Calculations on As2 Pd3 (Ibam, #72) with r2SCAN yield a reflectivity (450 nm) of 56 %, a reflectivity (550 nm) of 60 %, a reflectivity (633 nm) of 60 % and a reflectivity (650 nm) of 60 %.

Calculations on Co1 Cu1 Pt6 (Fm-3m, #225) with r2SCAN yield a calculated SOC-corrected band gap of 0.00 eV.

With r2SCAN, we obtain for Mg1 Zn2 Zr2 (P4/mbm, #127) a worst-axis ρ_0λ of 25.9 ×10⁻¹⁶ Ω m².

With r2SCAN, we obtain for Fe1 P1 Ti2 (P21/m, #11) a worst-axis ρ_0λ of 28.7 ×10⁻¹⁶ Ω m².

Calculations on Ba5Pd6 (Cmmm) with r2SCAN yield a Ba 5d projected DOS at the Fermi level (states/eV per Ba atom) of 0.15 and a Pd 4d projected DOS at the Fermi level (states/eV per Pd atom) of 0.069.

Calculations on Lu1 O4 W1 (I41/a, #88) with r2SCAN+U yield a mean combined spin moment of each W atom and the polarization it induces of 1 Bohr magnetons.

With r2SCAN, we obtain for Al3 Cu1 Hf2 (R-3m, #166) a net magnetization of 0.10 μB per atom.

Calculations on SrY4Pd5 (P4/mmm) with r2SCAN yield a stiffness coefficient c11 of 126 GPa, a stiffness coefficient c12 of 56.7 GPa, a stiffness coefficient c13 of 55.2 GPa, a stiffness coefficient c33 of 133 GPa, a stiffness coefficient c44 of 24.5 GPa and a stiffness coefficient c66 of 29.6 GPa.